Calculated properties

compound & space group & system & functional & remark & result & expt. \\
\hline
ordered GaP0.2As0.2Sb0.6 & R3m, No. 160 & - & DFT-PBEsol & - & lowest zone-center optical phonon frequency (negative if imaginary) 34.78 cm-1 & - \\
Ag2Cu & I4/mmm, No. 139 & - & DFT-r2SCAN & - & near-Fermi-level density of states (DOS, window half-width ≈ 0.2 eV) 0.276 states/eV per atom; Fermi velocity averaged over the Fermi surface 10.95 10⁵ m/s; directionally averaged bare plasma frequency 8.836 eV; Drude ħω_p (ab-plane component) 8.846 eV; unscreened plasma frequency along c 8.817 eV; direction-averaged ρλ 8.328 10⁻¹⁶ Ω m² & - \\
Ga5AlSb6 & P31m, No. 157 & - & PET-OMat-S+D3(BJ) (machine-learned potential) & without LO-TO splitting & highest optical phonon frequency at Γ 307 cm-1 & - \\
TaVIr6Al4 & I4/mmm, No. 139 & under uniaxial strain of +2.4% in the [001] direction, other dimensions fixed & DFT-PBEsol & - & lowest zone-center optical phonon frequency (negative if imaginary) 83.63 cm-1 & - \\
ZrO2 & Pca21, No. 29 & (010) plane strained biaxially by -1% & DFT-r2SCAN & - & lowest zone-center optical phonon frequency (negative if imaginary) 123.9 cm-1; average electronic part of the relative permittivity 5.051; directionally averaged long-wavelength refractive index 2.247 & unstrained ZrO2 (phase not stated): electronic permittivity = 4.8 (refractive index squared), refractive index = 2.2 (mean index) \\
CaIn2SiGe & C2/m, No. 12 & - & PET-MAD-S 1.6 (machine-learned potential) & without LO-TO splitting & highest optical phonon frequency at Γ 288 cm-1 & - \\
Ba4H4AtCl3 & I4mm & - & DFT-HSE06 & doubtful: it includes the strain energy of another functional's geometry & mixing energy relative to BaHAt and BaHCl in the P4/nmm structure 39.88 meV/atom & - \\
CuSnBiTe & R3m & - & DFT (LDA) & - & heat of formation 0.13 eV atom⁻¹ & - \\
CuPS3 & P42/mnm, No. 136 & external pressure of 8 GPa & r²SCAN+D4 & - & static dielectric constant 9.7 & - \\
PtNi3Al4 & Cmmm, No. 65 & - & PBEsol+DMFT & - & largest long-lived d-shell local moment in the paramagnetic state 0.050 μB; highest instantaneous on-site magnetic moment of the d electrons 0.931 μB; ratio of the quasiparticle effective mass to the band mass 1.125 & - \\
ordered Mg0.5Cd0.25Zn0.25Se0.75S0.25 & Cm, No. 8 & - & DFT-r2SCAN & - & static dielectric constant 8.0 & - \\
Pb2MgSnSe4 & P2/m, No. 10 & +2.25% [010] uniaxial strain & DFT-PBEsol & - & mean atomic volume 26.1 Å³/atom & - \\
ordered Si0.75Ge0.25O2 & P1, No. 1 & - & DFT-HSE06 & - & calculated energy band gap 6.97 eV & - \\
TiAu2 & I4/mmm & +1.6% uniaxial strain along [100] & MACE-MPA-0 (machine-learned potential) & - & strain energy 1.109 meV/atom; σ (uniaxial, tension positive) 1.199 GPa & - \\
HgPbSe2 & P-4m2, No. 115 & +3% biaxial strain parallel to (110), zero out-of-plane strain & LDA (VWN) & doubtful: the gap is so narrow that the bands may be crossed or inverted & calculated energy band gap 0.08 eV & - \\
ordered Ba0.5Ca0.5N2 & C2, No. 5 & -3% biaxial strain parallel to (001), zero out-of-plane strain & DFT-PBEsol & - & lowest zone-center optical phonon frequency (negative if imaginary) 135.2 cm-1 & - \\
HfMoSe3Te & P3m1, No. 156 & - & r²SCAN+rVV10 & - & mean atomic volume 23.9 Å³/atom & - \\
L12 YAl3 & Pm-3m & - & DFT-PBEsol & - & electron-phonon coupling parameter 0.241; electron mean free path at 300 K 18.41 nm & - \\
Zr2NbC2 & C2/c, No. 15 & - & r²SCAN+SOC & - & near-Fermi-level density of states (DOS, window half-width ≈ 0.2 eV) 0.395 states/eV per atom & - \\
AgInTe2O8 & C2/m, No. 12 & (001) plane strained biaxially by +3% & DFT-HSE06 & - & calculated direct band gap 1.990 eV; strain energy 7.325 meV/atom; ⟨σ∥⟩ (tension positive) 2.224 GPa & - \\
SnGe5P6 & Cm, No. 8 & external pressure of 3 GPa & LDA+SOC & - & near-Fermi-level density of states (DOS, window half-width ≈ 0.4 eV) 0.108 states/eV per atom & - \\
ZrHf2B6 & P6/mmm, No. 191 & - & PET-OMAD-S (machine-learned potential) & without LO-TO splitting & highest optical phonon frequency at Γ 763 cm-1 & - \\
BaMgS2 & Cmcm & - & DFT-HSE06 & - & calculated direct band gap 3.447 eV & - \\
hexagonal InGaO3 & P63/mmc, No. 194 & - & r²SCAN+D4 & - & lowest zone-center optical phonon frequency (negative if imaginary) 87.27 cm-1; average electronic part of the relative permittivity 4.071; directionally averaged long-wavelength refractive index 2.018; birefringence Δn (ne − no) -0.016 & - \\
BaLaZn2Ga2 & P-3m1, No. 164 & - & DFT-r2SCAN & - & mean atomic volume 25.7 Å³/atom & - \\
ordered Sc0.4In0.2Al0.2Ga0.2N & Cm, No. 8 & - & DFT-r2SCAN & - & mean atomic volume 10.7 Å³/atom & - \\
β-GaN & - & shear strain of +4.5% between the [110] and [001] directions & PBEsol+D3(BJ) & - & lowest zone-center optical phonon frequency (negative if imaginary) 539.0 cm-1; average electronic part of the relative permittivity 5.947; directionally averaged long-wavelength refractive index 2.439 & unstrained GaN (zinc blende, F-43m): electronic permittivity = 5.35 (single crystal, 300 K); unstrained GaN (zincblende, F-43m): refractive index = 2.25 (at 1550 nm) \\
Ga5Al2As4Sb3 & R3m & -0.5% biaxial strain in the (10-10) plane & HISS & - & mean atomic volume 24.9 Å³/atom & - \\
CdSnBr6 & R-3, No. 148 & - & DFT-HSE06 & - & C13 16.07 GPa; C33 47.13 GPa; C44 12.50 GPa; isotropic Poisson ratio (VRH) 0.271; aggregate compressional wave velocity VP 2.694 km/s; transverse elastic wave velocity in the polycrystal 1.511 km/s & - \\
TaVNi6 & Cmmm & - & DFT-HSE06 & - & calculated energy band gap 0.00 eV & - \\
BaIn2O4 & P21/m & - & AK13 & - & me* 0.53 mₑ & - \\
Zn2Al2Se5 & P-3m1, No. 164 & - & DD-r²SCANH & - & calculated direct band gap 1.833 eV & - \\